DFT results

transition-state theory on optB88-vdW//r2SCAN+rVV10 run on Mo(110)-(2×1)-O (0.5 ML, threefold hollow sites), reaction Hf(NMe2)4 → HfC6H18N3* + C2H6N* (Hf(NMe2)4 = tetrakis(dimethylamido)hafnium) at a full inhibitor layer of butanethiol (bound by BuSH → C4H9S* + ½ H2; 5.0 per nm²), less one molecule per cell,, surface cell area 1.82 nm², p = 10 Pa (remark: not checked against measurements; from a constrained structure, not a true saddle; the inhibitors move aside, over an unknown barrier; the reference layer relaxed to a lower form; with estimated vibrations) finished: log10 of the rate constant of the reaction from the adsorbed state in s⁻¹ (250 °C) = -21.6
transition-state theory on rev-vdW-DF2//r2SCAN+rVV10 run on clean Ru(0001) surface, reaction Ru(EtCp)2 → C14H17Ru* + H* (by C-H scission; Ru(EtCp)2 = bis(ethylcyclopentadienyl)ruthenium) at a full inhibitor layer of octylphosphonic acid (bound by OctPO3H2 → PC8H18O3* + ½ H2; 5.7 per nm²), surface cell area 1.57 nm², p = 10 Pa (remark: not checked against measurements; a structure isn't fully relaxed; a surface atom is drawn up, over an unknown barrier; from a constrained structure, not a true saddle; the final products' energy is unknown; with estimated vibrations) finished: log10 of the net rate per site in s⁻¹, ignoring competing reactions (150 °C) = -145.0, log10 of the net rate per site in s⁻¹, ignoring competing reactions (250 °C) = -117.6, log10 of the net rate per site in s⁻¹, ignoring competing reactions (350 °C) = -98.9